{"compound": "InGa5N6", "space_group": "Cm", "system": "under biaxial strain of -1.5% in the (001) plane", "method": "PBEsol", "E_strain [meV/atom]": 6.181, "mean in-plane stress σ∥ (positive = tensile) [GPa]": -5.131}
{"compound": "InGa7Se8", "space_group": "P3m1", "system": "+3.6% shear strain between [1-100] and [0001]", "method": "PET-OMAD-S+D3(BJ) (machine-learned potential)", "E_strain [meV/atom]": 1.312, "shearing stress [GPa]": 0.465}